Computed values

- 2H-MoS2 (P63/mmc), C on S's site next to Ti on Mo's site, 2H polytype, at the measured lattice, charge 0: DFT-r2SCAN q_Bader(S) averaged over 2 atoms 3.8 Å from the defect center -0.64 e, q_Bader(Mo) averaged over 2 atoms 4.3 Å from the defect center 1.26 e
- sphalerite (ZnS), Pb_Zn, charge 0, atom: S with 3 Zn at 2.31 Å and 1 Pb at 2.74 Å, 2.7 Å from the defect: DFT-r2SCAN S Bader charge q (ground state) -0.96 e, shift in the QTAIM atomic charge of S from its value in the defect-free crystal -0.02 e
- Co (P63/mmc), S migration by the interstitial mechanism, ferromagnetic, at the highest saddle for diffusion within the (001) plane, S next to 6 Co, host Co displaced off the lattice sites: RPBE Bader charge on S -0.67 e, QTAIM atomic basin volume of S 12.2 Å³, S magnetic moment 0.01 μB, change in total magnetic moment relative to the perfect crystal -2.8 μB
- monoclinic HfO2 (P21/c), Lu_Hf-S_O associate, charge +3, on the O site with 3 Hf at 2.04 to 2.14 Å, atom: S with 2 O at 1.58 to 1.61 Å, 3 Hf at 2.44 to 3.08 Å and 1 Lu at 2.79 Å, part of the defect: DFT-r2SCAN S Bader charge q (ground state) 1.14 e
- ScAl (Pm-3m), S trapped at a vacancy of Sc, S next to 7 Sc and 3 Al, one Al atom moved from its own site to a site of Sc: DFT-r2SCAN Bader charge on S -1.65 e, QTAIM atomic basin volume of S 22.8 Å³
- AlTiN2 (I41/amd), S_i, another low site, S takes a site of N and pushes that atom out, S next to 3 Al and 3 Ti and 3 N, host N displaced off the lattice sites, 0.07 Å from the nearest ideal N site: DFT-r2SCAN Bader charge on S -1.59 e, QTAIM atomic basin volume of S 17.0 Å³
- ZrSi2 (Cmcm), S trapped at a vacancy of Zr, S next to 2 Si and 5 Zr, host Si displaced off the lattice sites: DFT-r2SCAN Bader charge on S -1.27 e, QTAIM atomic basin volume of S 20.5 Å³
- clean C54-TiSi2(001) slab, S atom (bonded to 2 O, and to Si of the surface) of intact adsorbed SO2, coverage 0.64 per nm²: r²SCAN on r²SCAN+rVV10 geometries (remark: the thin slab distorts; the surface is metastable, as it has a lower form; at best metastable, as a reacted form is lower) ground-state q_Bader(S) 1.11 e, Bader atomic charge q(S) in the core-hole final state, hole charge counted 0.74 e, ΔN_Bader of the adsorbate (core-hole state minus ground state, overestimates charge transfer) 0.76